Computed values

Compound	Case	Method	Remark	Result
reaction Rh(acac)(CO)2* → Rh(CH3C(O)CHC(CH2)O)(CO)2* + H* on Rh(111) precovered with 5.7 NH per nm²	1.57 nm² cell, acac: acetylacetonate	harmonic transition-state theory on optB88-vdW//rev-vdW-DF2	the same calculation in rev-vdW-DF2 missed its lab check on clean surfaces' barriers; the barrier may be too high, as the path starts above the reactants' lowest state; may be too fast, as any rise to the separated fragments isn't counted	decadic logarithm of the forward rate coefficient in s⁻¹ at 200 °C 3.4; decadic logarithm of the forward rate coefficient in s⁻¹ at 300 °C 4.8; decadic logarithm of the forward rate coefficient in s⁻¹ at 400 °C 5.8; log10 of the reactive sticking coefficient at 300 °C, neglecting site blocking by the layer 0.0
decomposition of adsorbed Mo(CO)5 to adsorbed Mo(CO)4 and adsorbed CO on the Mo(111) surface	-	harmonic transition-state theory on RPBE//rev-vdW-DF2	-	decadic logarithm of the forward rate coefficient in s⁻¹ at 200 °C 13.0; decadic logarithm of the forward rate coefficient in s⁻¹ at 300 °C 13.1; decadic logarithm of the forward rate coefficient in s⁻¹ at 400 °C 13.1; log10 of the backward rate constant in site⁻¹ s⁻¹ at 300 °C and unit coverages 2.6
surface decomposition of Ti(C2H5)I3* to Ti(C2H4)I3* + H* on the Al termination of Al3Ti(110)	-	harmonic transition-state theory on r2SCAN+rVV10//rev-vdW-DF2	the same calculation in rev-vdW-DF2 missed its lab check on barriers; may include the slab's own magnetism; further bonds break past the saddle	decadic logarithm of the forward rate coefficient in s⁻¹ at 200 °C 4.9; decadic logarithm of the forward rate coefficient in s⁻¹ at 300 °C 6.4; decadic logarithm of the forward rate coefficient in s⁻¹ at 400 °C 7.4; log10 of the backward rate constant in site⁻¹ s⁻¹ at 300 °C and unit coverages 9.2
dissociation of adsorbed CHICO into adsorbed CICO and H on Ru(0001)	-	harmonic transition-state theory on optB88-vdW//rev-vdW-DF2	the same calculation in rev-vdW-DF2 missed its lab check on barriers; probably too high; only an estimate, as no saddle converged; further bonds break past the saddle	decadic logarithm of the forward rate coefficient in s⁻¹ at 200 °C -19.9; decadic logarithm of the forward rate coefficient in s⁻¹ at 300 °C -13.8; decadic logarithm of the forward rate coefficient in s⁻¹ at 400 °C -9.6; log10 of the probability of reaction per surface impingement from the gas at 300 °C -5.0